First-principles data

Compound & Symmetry & Case & Method & Result \\
\hline
Y3MgRuIr2Zn2 & Amm2 & (0 1 1) surface, Mg-terminated, with YRuZn beneath & r²SCAN & work function Φ 3.23 eV \\
SiO2 & P3221 & Na migration by the interstitial mechanism, α-quartz, charge +1 & HSE & migration energy along [0 0 1] 0.12 eV \\
ZnB3O4(OH)3 & P21/c & (100) surface, ending in O over BH, from the bulk band edges & r²SCAN & CBM depth below vacuum 2.43 eV \\
Ru7IrO16 & Immm & V_O[0], lattice site 8l, (x, y, z) = (0, 0.19, 0.37), oxygen-rich environment & r²SCAN & formation energy 3.95 eV \\